HISS run on N3-coordinated Mg that takes the place of an Al dangling-bond atom near the interface of Si3N4 deposited on polar-face Al0.25Ga0.75N, cation-polar (0001) Al0.25Ga0.75N/Si3N4 interface #1, site 0.7 Å into Al0.25Ga0.75N (remark: one site in one model; a hybrid's energy for a metal is a doubtful reference; not checked against measurements) finished: passivation reaction energy (negative if exothermic) exchanging atoms with hcp Mg and fcc Al (Fermi level at mid-gap of Al0.25Ga0.75N) = 0.82 eV